Computed values

Within HISS, a C dangling bond (three Si back bonds) near the interface of SiO$_{2}$ with the polar faces of 4H-SiC (0.8 Å into the 4H-SiC from interface 2, the C face, (000-1), of 4H-SiC against SiO2, total charge -1, reaction: C-H + H in a bond of the channel → bare C + H2) (remark: one path at one site in one model; the bonds that change differ from those named; an end point may not be fully relaxed; more than one step, with one saddle converged; the same calculation in HSE06 missed its lab check) is found to have an energy of the transition state relative to the neutral dangling bond alone, H2 in the gas and an electron at the conduction edge of 4H-SiC of 1.61 eV.